First-principles data

1. LaNi (Cmcm): DFT-PBEsol density of electronic states g(E) within roughly 0.2 eV on either side of the Fermi level 0.832 states/eV per atom, average Fermi velocity 3.978 10⁵ m/s, Drude ħω_p (rms average over x, y and z) 4.634 eV, bulk resistivity × MFP, directional mean 11.14 10⁻¹⁶ Ω m²